Simulation summary

compound	space group	case	theory	calculated electronic band gap [eV]
trigonal PbCd2SeTe2	P3m1, No. 156	at 0.5 GPa	LC-ωPBE	5.02
orthorhombic Pb4GaTaO8	Cmmm, No. 65	-	HSE06 hybrid DFT	2.67
cubic Pb3ZnTe4	P-43m, No. 215	-	HSE06 hybrid DFT	0.34
rhombohedral Mg7S2Se2Te3	R3m, No. 160	ε_biax = -0.75% in the (11-20) plane	HSE06 hybrid DFT	2.35
rhombohedral MgMnF6	R-3, No. 148	at 10 GPa	GW (G₀W₀@r2SCAN)	6.34
orthorhombic PbH3Br	Cmc21, No. 36	at 2.5 GPa	HSE06+D3	3.92
InGa3PSb3	Amm2	+1.5% biaxial strain in the (100) plane	PBE0	1.03
hexagonal WReS4	P-6m2, No. 187	-	r2SCAN+D3(BJ)	0.00